DFT results

β-Ga<sub>2</sub>O<sub>3</sub> [C2/m], Li<sub>Ga</sub>-Sn<sub>Ga</sub>, charge 0, spin 1/2, on the Ga site with 6 O at a mean 2.00 Å and the Ga site with 6 O at a mean 2.00 Å, about C1 symmetry, nucleus: O with 2 Ga at 1.90 to 2.05 Å and 1 Li at 2.15 Å, with the most spin by r2SCAN on HSE06 geometries (remark: in a test radical the isotropic part was over 25% off the all-electron value) => ¹⁷O A<sub>iso</sub> -95.2 MHz, ¹⁷O anisotropic HFCC A<sub>aniso</sub> (A∥ = A<sub>iso</sub> + 2A_aniso) -118 MHz
HfO2 [Pca21], Sr on Hf's site next to Ta on Hf's site, charge 0, spin 1/2, about C1 symmetry, nucleus: O with 1 O at 2.08 Å, 2 Hf at 2.08 Å and 1 Sr at 2.32 Å, with the most spin by r2SCAN on HSE06 geometries (remark: this charge is never the stable one; the electron may be partly the host's own; in a test radical the isotropic part was over 25% off the all-electron value) => ¹⁷O A<sub>iso</sub> -84.7 MHz, ¹⁷O anisotropic HFCC A<sub>aniso</sub> (A∥ = A<sub>iso</sub> + 2A_aniso) -91.4 MHz
alpha-Al<sub>2</sub>O<sub>3</sub>, point defect Mn<sub>Al</sub>, charge +1, spin 3/2, about C3 symmetry, nucleus: O with 3 Al at 1.88 to 2.02 Å and 1 Mn at 1.92 Å, 1.92 Å from the atom with the most spin, mean of 3 alike by HSE => ¹⁷O A<sub>iso</sub> 0.29 MHz, ¹⁷O anisotropic HFCC A<sub>aniso</sub> (A∥ = A<sub>iso</sub> + 2A_aniso) 2.67 MHz, local spin population from Voronoi analysis -0.013 electrons, atomic s spin population ρ<sub>s</sub> (PAW sphere) -0.001 electrons, N<sub>p</sub>↑ − N<sub>p</sub>↓ in the atom's PAW sphere -0.022 electrons
α-quartz O<sub>2</sub>Si, S<sub>O</sub>-Na<sub>i</sub>, charge 0, spin 1/2, about C1 symmetry, nucleus: O with 2 Si at 1.59 to 1.73 Å and 1 Na at 2.48 Å, 1.73 Å from the atom with the most spin by PBEsol on HSE06 geometries => ¹⁷O A<sub>iso</sub> -109 MHz, ¹⁷O anisotropic HFCC A<sub>aniso</sub> (A∥ = A<sub>iso</sub> + 2A_aniso) -17.0 MHz, ¹⁷O quadrupolar coupling constant C<sub>Q</sub> -4.36 MHz, local spin population from Voronoi analysis 0.122 electrons